r²SCAN gives an In atom (bonded to 6 O; 3.57 Å from the defect) at interstitial H (charge -1; as H on metal; nearest metals Zn at 1.6 Å, In at 2.0 Å, In at 3.3 Å, Ga at 3.4 Å and In at 3.6 Å) in amorphous In-Ga-Zn oxide (In:Ga:Zn = 2:2:1) (remark: such values missed their lab check, which had only other elements; a learned potential made the glass; usually not the lowest form at this charge; includes a lasting rearrangement of the glass) a C_Q(¹¹⁵In) of 156 MHz and a quadrupole asymmetry parameter η of 0.89.

ωB97M-V//ωB97X-D3(BJ) predicts that gaseous Ni(vtms)(CO)2 (name: dicarbonyl(vinyltrimethylsilane)nickel) has a Ni 3d contribution to the orbital from which the electron is removed in vertical ionisation of 89 %, a Ni 4s contribution to the orbital from which the electron is removed in vertical ionisation of 6 % and a r$_{rms}$ (ionized orbital, vertical ionization) of 0.9 Å.